Calculated properties

Within r²SCAN, Ti4CuAl3 (P3m1) is found to have an average volume per atom of 16 Å3/atom.

Within SevenNet-l3i5+D3(BJ) (machine-learned potential), Mg3ZnS3Se (R3m, rhombohedral) (+1.5% biaxial strain in the (11-20) plane) is found to have an average volume per atom of 23 Å3/atom.